Calculated properties

compound, case, method, remark, average cation–anion–cation bond angle between linked octahedra [°]
perovskite-structured SrSnO₃, "Pnma structure fully optimized at 0 GPa, pseudocubic axes chosen so that a ≤ b ≤ c", r²SCAN+rVV10, not checked against measurements, 157.9
perovskite SrTiO3 with 4 Ca for Sr in 8 formula units, "one quasi-random cell, (001) film at +3% biaxial strain, space group Pm, pseudocubic axes a ≤ b", PBEsol, not checked against measurements; the perovskite cell's tilts and polarity may come from its cation order; for one orientation of the dopants, 158.6